Computed values

TS of the ligand exchange RhCl(CO)<sub>2</sub>(g) + SiH<sub>2</sub>Cl<sub>2</sub>(g) → RhH(CO)<sub>2</sub>(g) + SiHCl<sub>3</sub>(g), step 2 of the 2-step path with 2S+1 = 1 / ωB97X-D3(BJ) / r_Si–Cl (bond formed during the reaction) 2.16 Å / silicon-chlorine bond order from Mayer analysis for the bond that the reaction forms 0.85
SiCl<sub>4</sub> + HCOOH → SiCl<sub>3</sub>OCHO + HCl (gas-phase protonolysis) / ωB97X-D3(BJ) / reacting Si-Cl bond length in reactant 1 2.02 Å / Mayer bond order in reactant 1 of the Si–Cl bond involved in the reaction 1.25 / Hirshfeld stockholder charge of the first reactant's silicon atom 0.34 e / bond distance d(H–O) (reactant 2, reacting bond) 0.97 Å / second-reactant Mayer bond order for the H–O bond that undergoes reaction 0.95
SiH<sub>2</sub>Cl<sub>2</sub> + H<sub>2</sub>O<sub>2</sub> → SiH<sub>2</sub>ClOOH + HCl (gas-phase protonolysis) / ωB97X-D3(BJ) / reacting Si-Cl bond length in reactant 1 2.04 Å / Mayer bond order in reactant 1 of the Si–Cl bond involved in the reaction 1.18 / Hirshfeld stockholder charge of the first reactant's silicon atom 0.35 e / bond distance d(H–O) (reactant 2, reacting bond) 0.97 Å / second-reactant Mayer bond order for the H–O bond that undergoes reaction 0.98
bimolecular gas-phase exchange SiH<sub>3</sub>N(CH<sub>3</sub>)<sub>2</sub> + SiCl<sub>4</sub> → SiH<sub>2</sub>ClN(CH<sub>3</sub>)<sub>2</sub> + SiHCl<sub>3</sub> / ωB97X-D3(BJ) / length of the newly formed Si–Cl bond in the first product 2.07 Å / Si–Cl Mayer bond order in the first product (new bond) 1.11 / Hirshfeld charge of Si in the first product 0.36 e / d(Si–H) of the new bond in the second product 1.47 Å / Si–H Mayer bond order in the second product (new bond) 0.94 / Hirshfeld (stockholder) charge on the second product's Si atom 0.35 e
reactant complex (RC) for the ligand-exchange reaction SiHCl<sub>3</sub> + Al(C<sub>2</sub>H<sub>5</sub>)<sub>3</sub> → SiHCl<sub>2</sub>CH<sub>2</sub>CH<sub>3</sub> + Al(C<sub>2</sub>H<sub>5</sub>)<sub>2</sub>Cl in the gas phase, spin-zero state / ωB97X-D3(BJ) / interatomic distance R(Si-Cl) for the bond cleaved during the reaction 2.06 Å / Mayer bond order of the Si–Cl bond broken in the reaction 1.08 / interatomic distance R(Al-C) for the bond cleaved during the reaction 1.97 Å / Mayer bond order of the Al–C bond broken in the reaction 1.05 / r_Si–C (bond formed during the reaction) 3.65 Å / silicon-carbon bond order from Mayer analysis for the bond that the reaction forms 0.00
the gas-phase reaction SiCl3(CH2CH2CH3) + Si(OH)2(OSiH3)2 → Si(OH)(OSiH3)2(OSiCl2(CH2CH2CH3)) + HCl, second reactant: a molecular model of a geminal silanol; surface modeled: silica / ωB97X-D3(BJ) / reacting Si-Cl bond length in reactant 1 2.04 Å / Mayer bond order in reactant 1 of the Si–Cl bond involved in the reaction 1.20 / Hirshfeld stockholder charge of the first reactant's silicon atom 0.36 e / bond distance d(H–O) (reactant 2, reacting bond) 0.96 Å / second-reactant Mayer bond order for the H–O bond that undergoes reaction 0.93
gaseous SiCl3(NSi2H6), NSi2H6: disilylamido / PBE0-D3(BJ) / central-atom-to-ligand Si-Cl distance 2.036 Å / central-atom-to-ligand Si-N distance 1.691 Å / IAO partial charge of the central Si atom 1.24 e / QTAIM charge on the central Si 3.02 e
transition state in the aqueous cleavage of the Si-Cl bond of Si(SiH3)3-Cl (a cluster model of silicon after a halogen's etch) by OH⁻, 3 further explicit waters, etchant at 1 mol/L, direct path with no adduct; at this point: Si-O forms, Si-Cl breaks and 2 H transfers / B3LYP-D4/C-PCM / Si–Cl distance to the leaving group 2.184 Å / imag. freq. (abs. value) 762 1/cm / length of the partially formed Si-O bond 2.647 Å / angle between the forming bond and the leaving-group bond 177 deg
the reactant complex of the gas-phase silylation RhCl(PF3)2 + Si2H6 → Rh(SiH3)(PF3)2 + SiH3Cl, singlet / ωB97X-D3(BJ) / r_Si–Cl (bond formed during the reaction) 4.40 Å / silicon-chlorine bond order from Mayer analysis for the bond that the reaction forms 0.05
transition state of the gas-phase ligand metathesis of PtCl2(CO)2 with SiH2Cl2 yielding PtHCl(CO)2 and SiHCl3, along the singlet reaction coordinate / ωB97X-D3(BJ) / r_Si–Cl (forming bond) 2.50 Å / Mayer bond order (MBO) of the Si–Cl bond being formed 0.50
the gas-phase protolysis SiCl4 + HI → SiCl3I + HCl / ωB97X-D3(BJ) / reacting Si-Cl bond length in reactant 1 2.02 Å / Mayer bond order in reactant 1 of the Si–Cl bond involved in the reaction 1.25 / Hirshfeld stockholder charge of the first reactant's silicon atom 0.34 e / bond distance d(H–I) (reactant 2, reacting bond) 1.61 Å / second-reactant Mayer bond order for the H–I bond that undergoes reaction 0.99
intermediate in the aqueous cleavage of the Si-Cl bond of Si(SiH3)3-Cl (a cluster model of silicon after a halogen's etch) by F⁻, 1 further explicit water, etchant at 1 mol/L, associative path; at this point: adduct / B3LYP-D4/C-PCM / Si–Cl distance to the leaving group 2.727 Å / new Si–F bond length 1.723 Å / angle θ between the newly formed bond and the bond to the leaving group (LG) 180 deg
the reactant complex of the gas-phase oxidative addition PtCl2(CO) + SiH2Cl2 → Pt(SiH2Cl)Cl3(CO), singlet / ωB97X-D3(BJ) / interatomic distance R(Si-Cl) for the bond cleaved during the reaction 2.13 Å / Mayer bond order of the Si–Cl bond broken in the reaction 0.91 / r_Pt–Si (bond formed during the reaction) 3.62 Å / platinum-silicon bond order from Mayer analysis for the bond that the reaction forms 0.00 / r_Pt–Cl (bond formed during the reaction) 2.39 Å / platinum-chlorine bond order from Mayer analysis for the bond that the reaction forms 0.42
insertion reaction SiH<sub>2</sub>Cl<sub>2</sub> + SiF<sub>2</sub> → SiH<sub>2</sub>ClSiClF<sub>2</sub> in the gas phase / ωB97X-D3(BJ) / interatomic distance of the former Si–Cl bond in the product 3.59 Å / Mayer bond order (MBO) of the cleaved Si–Cl bond in the product 0.03 / Si-Si distance (new bond in the product) 2.32 Å / Si-Si Mayer bond order (new bond in the product) 0.91 / newly formed Si–Cl bond distance in the product 2.03 Å / Mayer bond index for the Si-Cl bond formed in the product 1.23
intermediate in the aqueous cleavage of the Si-Cl bond of Si(SiH3)3-Cl (a cluster model of silicon after a halogen's etch) by H3PO4, 3 further explicit waters, etchant at 1 mol/L, associative path; at this point: adduct / B3LYP-D4/C-PCM / Si–Cl distance to the leaving group 2.620 Å / new Si–O bond length 1.851 Å / angle θ between the newly formed bond and the bond to the leaving group (LG) 179 deg
gaseous SiCl(SH)⁺, doublet, cation of: chloro(sulfanyl)silicon / ωB97X-D3(BJ) / distance between the silicon and chlorine atoms 1.963 Å / distance between the silicon and sulfur atoms 2.047 Å / θ(Cl–Si–S) 118 deg